DFT results

At the r2SCAN level, a Zn atom (neighbours O at 1.92, 1.92, 1.97 and 2.07 Å; nearest metal Zn at 2.92 Å) in low-density amorphous InGaZnO4 (5.24 g/cm³) (defect-free quenched configuration #5) (remark: not checked against measurements; a learned potential made the glass) shows an initial-state zinc 1s core-electron binding energy minus its mean value in the film without defects of -0.27 eV.